DFT results

Calculations on HfTa2C3 (Immm) with SevenNet-0 (machine-learned potential) yield a VRH shear modulus G of 131.8 GPa, an isotropic Young's modulus in the Voigt–Reuss–Hill (VRH) scheme of 345.4 GPa, a Poisson's ratio (Hill) of 0.310, an isotropic aggregate V_P of 5.902 km s⁻¹, a polycrystalline shear wave velocity of 3.096 km s⁻¹ and a Debye temperature (elastic) of 455.4 K.
Calculations on ScAuAg (I4mm) with PET-MAD-S 1.6 (machine-learned potential) yield a VRH shear modulus G of 42.85 GPa, an isotropic Young's modulus in the Voigt–Reuss–Hill (VRH) scheme of 112.7 GPa, a C11 of 129.3 GPa, a C12 of 97.92 GPa, a C13 of 69.11 GPa and a C33 of 186.4 GPa.
Calculations on SnGeBi2S5 (R3m) with r²SCAN+rVV10 yield a VRH shear modulus G of 15.05 GPa, an isotropic Young's modulus in the Voigt–Reuss–Hill (VRH) scheme of 39.10 GPa, a C11 of 70.51 GPa, a C12 of 34.03 GPa, a C13 of 22.21 GPa and a C33 of 30.03 GPa.
Calculations on Y2NiAg (Amm2) with PET-OMat-S (machine-learned potential) yield a VRH shear modulus G of 23.08 GPa, an isotropic Young's modulus in the Voigt–Reuss–Hill (VRH) scheme of 62.34 GPa, a Poisson's ratio (Hill) of 0.351, an isotropic aggregate V_P of 3.981 km s⁻¹, a polycrystalline shear wave velocity of 1.908 km s⁻¹ and a Debye temperature (elastic) of 226.1 K.
Calculations on TiCo4Ge3 (I4/mmm) with DFT-r2SCAN (remark: doubtful) yield a VRH shear modulus G of 52.30 GPa, an isotropic Young's modulus in the Voigt–Reuss–Hill (VRH) scheme of 143.3 GPa, a C11 of 276.5 GPa, a C12 of 136.2 GPa, a C13 of 136.9 GPa and a C33 of 279.0 GPa.
With DFT-PBEsol, we obtain for ScInN2 (C2/m) a VRH shear modulus G of 115.0 GPa, an isotropic Young's modulus in the Voigt–Reuss–Hill (VRH) scheme of 288.4 GPa, a Poisson's ratio (Hill) of 0.253, an isotropic aggregate V_P of 7.281 km s⁻¹ and a polycrystalline shear wave velocity of 4.186 km s⁻¹.
Calculations on AuP (Imma) with DFT-PBEsol yield a VRH shear modulus G of 28.65 GPa, an isotropic Young's modulus in the Voigt–Reuss–Hill (VRH) scheme of 74.15 GPa, a Poisson's ratio (Hill) of 0.294, an isotropic aggregate V_P of 3.235 km s⁻¹, a polycrystalline shear wave velocity of 1.747 km s⁻¹ and a Debye temperature (elastic) of 213.3 K.
Calculations on YRu (Pm-3m) with PET-OMAD-S (machine-learned potential) yield a VRH shear modulus G of 37.87 GPa, an isotropic Young's modulus in the Voigt–Reuss–Hill (VRH) scheme of 102.0 GPa, a C11 of 177.0 GPa, a C12 of 78.23 GPa, a C44 of 31.67 GPa and a Poisson's ratio (Hill) of 0.347.
With SevenNet-l3i5 (machine-learned potential), we obtain for Au6TeSe6 (R-3m) (remark: doubtful: the cell is unstable against strain in DFT) a VRH shear modulus G of 12.93 GPa, an isotropic Young's modulus in the Voigt–Reuss–Hill (VRH) scheme of 36.24 GPa, a C11 of 82.25 GPa, a C12 of 56.02 GPa, a C13 of 53.21 GPa and a C33 of 66.46 GPa.
Calculations on Zn3SeTeS (Cc) with Stillinger-Weber (force field) yield a VRH shear modulus G of 34.17 GPa, an isotropic Young's modulus in the Voigt–Reuss–Hill (VRH) scheme of 89.91 GPa, a highest Γ-point phonon frequency of the simulation cell of 430.3 1/cm, an E_mix (ref. Zn3SeTe2 and Zn3SeS2, both Cc) of 17.20 meV/atom, a Poisson's ratio (Hill) of 0.316 and an isotropic aggregate V_P of 5.005 km s⁻¹.
Calculations on Al3BSb2As2 (Amm2) with SevenNet-0 (machine-learned potential) yield a VRH shear modulus G of 26.73 GPa, an isotropic Young's modulus in the Voigt–Reuss–Hill (VRH) scheme of 71.36 GPa, a highest Γ-point phonon frequency of the simulation cell of 560.1 1/cm, an E_mix (ref. Al3BSb4 and Al3BAs4, both Amm2) of 0.156 meV/atom, a Poisson's ratio (Hill) of 0.335 and a Vickers hardness (empirical model) of 4.036 GPa.
Calculations on Cs2KLa3Te3Se3 (P1) with PET-MAD-S 1.6 (machine-learned potential) yield a VRH shear modulus G of 17.14 GPa, an isotropic Young's modulus in the Voigt–Reuss–Hill (VRH) scheme of 43.03 GPa, a highest Γ-point phonon frequency of the simulation cell of 148.0 1/cm, an E_mix (ref. Cs2KLa3Te6 and Cs2KLa3Se6, both C2/m) of 3.898 meV/atom, a Poisson's ratio (Hill) of 0.256 and an isotropic aggregate V_P of 3.290 km s⁻¹.
Calculations on BaCuAs (P-6m2) with DFT (LDA) yield a VRH shear modulus G of 38.85 GPa, an isotropic Young's modulus in the Voigt–Reuss–Hill (VRH) scheme of 97.16 GPa, a C11 of 129.9 GPa, a C12 of 44.67 GPa, a C13 of 33.82 GPa and a C33 of 104.8 GPa.
With PET-OMat-S (machine-learned potential), we obtain for TaV5N3 (Cm) a VRH shear modulus G of 110.8 GPa, an isotropic Young's modulus in the Voigt–Reuss–Hill (VRH) scheme of 290.9 GPa, a highest Γ-point phonon frequency of the simulation cell of 671.0 1/cm, an E_mix (ref. Ta2N and V2N, both P-31m) of 32.05 meV/atom, a Poisson's ratio (Hill) of 0.312 and an isotropic aggregate V_P of 7.150 km s⁻¹.
With DFT-PBEsol, we obtain for CuAgCd2Ga2Se6 (P1) a VRH shear modulus G of 19.32 GPa, an isotropic Young's modulus in the Voigt–Reuss–Hill (VRH) scheme of 52.28 GPa, a highest Γ-point phonon frequency of the simulation cell of 261.8 1/cm, an E_mix (ref. AgCdGaSe3 and CuCdGaSe3, both Cm) of 3.766 meV/atom, a Poisson's ratio (Hill) of 0.353 and an isotropic aggregate V_P of 3.865 km s⁻¹.
Calculations on Zn7SeTe6 (R3m) with PET-OMAD-S (machine-learned potential) yield a VRH shear modulus G of 23.33 GPa, an isotropic Young's modulus in the Voigt–Reuss–Hill (VRH) scheme of 60.54 GPa, a C11 of 86.79 GPa, a C12 of 34.16 GPa, a C13 of 28.53 GPa and a C33 of 93.10 GPa.